Simulation summary

Task: estimate the r2SCAN+rVV10 result for AlPSe3 (C2/m).
Answer: b-axis hole effective mass 0.20 m_e

Task: estimate the r2SCAN+rVV10 result for RbAcSe2 (R-3m).
Answer: m* of holes parallel to the (001) plane 1.2 m_e and c-axis hole mass mh,c 3.5 m_e

Q: What does r²SCAN give for PbRhPuO6 (P-31c)?
A: The m* of holes parallel to the (001) plane is 5.7 m_e and the c-axis hole mass mh,c is 5.1 m_e.

Task: estimate the r2SCAN+rVV10 result for C18H20N2S2 (P-1).
Answer: hole effective mass at 30° from the normal to the bc plane 1.7 m_e, hole effective mass mh* at 24° from [010] 2.5 m_e and hole effective mass at 11° from [1−11] 5.5 m_e

Task: estimate the r2SCAN+rVV10 result for Sr2Mg2Bi3 (C2/m).
Answer: b-axis hole effective mass 0.15 m_e, effective mass of holes at 15° to the c-axis 0.76 m_e and hole effective mass at 15° from the normal to the bc plane 2.5 m_e

Q: What does r2SCAN+rVV10 give for Na2TcBr6 (P21/c)?
A: The c-axis hole mass mh,c is 3.4 m_e, the b-axis hole effective mass is 4.0 m_e and the effective hole mass mh along the reciprocal axis a* is 6.8 m_e.

Task: estimate the r²SCAN result for PbCd2O4 (Pbam).
Answer: a-axis hole effective mass 1.2 m_e, c-axis hole mass mh,c 3.0 m_e and b-axis hole effective mass 18 m_e

Q: What does r²SCAN give for wulfenite (PbMoO4) (I41/a)?
A: The m* of holes parallel to the (001) plane is 1.2 m_e and the c-axis hole mass mh,c is 3.6 m_e.

Q: What does r2SCAN+rVV10 give for C2H9N4O4PS (P-1)?
A: The hole effective mass mh* at 8° from [010] is 2.9 m_e and the hole effective mass at 8° from the normal to the bc plane is 10 m_e.

Q: What does r²SCAN give for KBe2ScF8 (C2/m)?
A: The b-axis hole effective mass is 9.5 m_e.

Task: estimate the r²SCAN result for CaCdSnO4 (Imma).
Answer: b-axis hole effective mass 1.0 m_e, c-axis hole mass mh,c 7.0 m_e and a-axis hole effective mass 9.4 m_e

Task: estimate the r²SCAN result for Li2GeS3 (Cmc2_1).
Answer: c-axis hole mass mh,c 0.53 m_e, a-axis hole effective mass 3.2 m_e and b-axis hole effective mass 3.5 m_e

Task: estimate the r2SCAN+rVV10 result for Cu3(TeO3)2Cl2 (C2/m).
Answer: b-axis hole effective mass 1.4 m_e, hole effective mass at 6° from the normal to the ab plane 3.2 m_e and effective mass of holes at 6° to the a-axis 5.8 m_e

Q: What does r²SCAN give for Sc2(CN2)3 (R-3c)?
A: The m* of holes parallel to the (001) plane is 4.8 m_e and the c-axis hole mass mh,c is 1.3 m_e.

Task: estimate the r²SCAN result for CaAsP (Cc).
Answer: hole effective mass at 8° from the normal to the bc plane 0.30 m_e, effective mass of holes at 8° to the c-axis 0.47 m_e and b-axis hole effective mass 1.9 m_e

Task: estimate the r2SCAN+rVV10 result for C16H15NO5S (P-1).
Answer: hole effective mass at 24° from [1−1−1] 5.7 m_e, hole effective mass at 10° from [111] 17 m_e and hole effective mass at 21° from [01−1] 33 m_e

Task: estimate the r²SCAN result for Rb2GeO2S (P-1).
Answer: effective mass of holes at 6° to the c-axis 3.9 m_e, hole effective mass at 3° from [1−10] 11 m_e and hole effective mass at 15° from [11−1] 40 m_e

Q: What does r2SCAN+rVV10 give for RbLuSe4 (P4/nbm)?
A: The m* of holes parallel to the (001) plane is 0.30 m_e.

Q: What does r2SCAN+rVV10 give for C20H16MnN6O10 (P-1)?
A: The a-axis hole effective mass is 13 m_e.

Task: estimate the r²SCAN result for CaAl2S4 (Pnma).
Answer: b-axis hole effective mass 0.44 m_e, a-axis hole effective mass 1.7 m_e and c-axis hole mass mh,c 3.5 m_e

Task: estimate the r2SCAN+U result for Sr2CoGaO5 (Cmc2_1).
Answer: a-axis hole effective mass 2.0 m_e and c-axis hole mass mh,c 27 m_e

Task: estimate the r²SCAN result for Rb2Zn(SO4)2·6H2O (P21/c).
Answer: c-axis hole mass mh,c 8.6 m_e and b-axis hole effective mass 30 m_e

Task: estimate the r²SCAN result for AgB3O5 (Pna21).
Answer: b-axis hole effective mass 2.1 m_e, a-axis hole effective mass 5.1 m_e and c-axis hole mass mh,c 6.9 m_e

Q: What does r2SCAN+rVV10 give for Tl2DyGaI6 (R3)?
A: The m* of holes parallel to the (001) plane is 0.66 m_e and the c-axis hole mass mh,c is 2.1 m_e.

Task: estimate the r2SCAN+U result for 2H-BaMnO3 (P6_3/mmc).
Answer: m* of holes parallel to the (001) plane 3.9 m_e and c-axis hole mass mh,c 2.8 m_e

Task: estimate the r2SCAN+rVV10 result for RbLuMnSe3 (Cmcm).
Answer: b-axis hole effective mass 1.1 m_e, c-axis hole mass mh,c 4.5 m_e and a-axis hole effective mass 8.8 m_e

Q: What does r²SCAN give for Na2TlInF6 (R3)?
A: The m* of holes parallel to the (001) plane is 3.9 m_e and the c-axis hole mass mh,c is 4.6 m_e.

Task: estimate the r2SCAN+rVV10 result for K2CdNpSe4 (P2/m).
Answer: b-axis hole effective mass 0.42 m_e, hole effective mass at 4° from the normal to the bc plane 5.5 m_e and effective mass of holes at 4° to the c-axis 13 m_e

Q: What does r²SCAN give for Ra2SrPoO6 (R-3)?
A: The m* of holes parallel to the (001) plane is 4.3 m_e and the c-axis hole mass mh,c is 3.8 m_e.

Task: estimate the r2SCAN+rVV10 result for ZnSbO2Br (P2_1/m).
Answer: effective mass of holes at 9° to the a-axis 0.68 m_e, b-axis hole effective mass 1.4 m_e and hole effective mass at 9° from the normal to the ab plane 3.3 m_e

Q: What does r2SCAN+U give for CdNi2AsO6 (P1)?
A: The mh* (5° from b*) is 2.8 m_e, the effective mass of holes at 3° to the c-axis is 5.7 m_e and the effective mass of holes at 6° to the a-axis is 21 m_e.

Q: What does r2SCAN+rVV10 give for C9H13AgBr2N4S (P-1)?
A: The hole effective mass at 21° from [1−10] is 8.8 m_e and the effective mass of holes at 18° to the c-axis is 16 m_e.